Simulation summary

ZnO (P63mc), Al on Zn's site at the threading screw (c-type) dislocation, Burgers vector [0001], line along [0001], lowest core structure found, one defect per 10.4 Å of line by DFT (r2SCAN) => nearest-neighbor distance of Al in bulk, q = +1 1.79 angstrom, Lowdin charge of Al, bulk defect in charge state +1 1.10 e